Calculated properties

TiSiO4 (space group F-43m) was studied in SevenNet-0 (machine-learned potential), where its G_VRH equals 24.45 GPa, its polycrystalline Young's modulus (Hill) equals 68.61 GPa, its single-crystal elastic constant C11 equals 139.1 GPa, its single-crystal elastic constant C12 equals 106.9 GPa, its single-crystal elastic constant C44 equals 32.38 GPa and its Poisson's ratio (Hill) equals 0.403. Within HSE, the (010) surface of YNbO4 (space group P2/c) (16.2 Å film) is found to have a VBM depth below vacuum of 8.1 eV. HfTiAuCu (space group P4mm) was studied in LDA, where its N(E) within ~0.4 eV of EF equals 0.565 states/eV per atom. The (10-10) surface of Mg3TiRh4 (space group R-3m) (6.3 Å film) was studied in LDA, where its N(E) within ~0.2 eV of EF equals 0.612 states/eV per atom. Within r2SCAN+D3(BJ), the (110) surface of Rh8Cu (space group I4/mmm) (11.3 Å film) is found to have a N(E) within ~0.2 eV of EF of 1.589 states/eV per atom. Pb substituting for Bi in YbAgBi (space group P63mc) (1 in 12) was studied in HSE (remark: doubtful: it includes the strain energy of another functional's geometry), where its substitutional energy equals 0.6 eV. A neutral F vacancy (2-fold site) in TlCuF3 (space group I4/mcm) (30-atom cell, from the pure elements) was studied in PET-MAD-S 1.6 (machine-learned potential), where its defect formation energy equals 3.2 eV. Substitutional Ru on the W site in WAl5 (space group P6322) (1 of 6 replaced) was studied in r²SCAN, where its substitutional energy equals -0.8 eV.